isolated Al adatom on strained Rh(111) (in-plane ε_xx = ε_yy = −1.5%) / transition-state theory on PBEsol (remark: not checked against measurements) / site-to-site jump frequency per path along the easiest direction at 25 °C 3.4e+09 s⁻¹ / site-to-site jump frequency per path along the easiest direction at 100 °C 1.4e+10 s⁻¹ / site-to-site jump frequency per path along the easiest direction at 250 °C 7e+10 s⁻¹ / site-to-site jump frequency per path along the easiest direction at 400 °C 1.7e+11 s⁻¹